Within r2SCAN with HSE06 band edges, Ga2AsP(110) covered by Yb3Ge5 (remark: this method failed a lab check: a barrier's change between two contacts on one III–V crystal; this method failed a lab check: a barrier's change between two nitrides or other such compounds on Si or Ge) is found to have a Schottky barrier to the conduction band of 0.91 eV and a Schottky barrier to the valence band of 0.90 eV.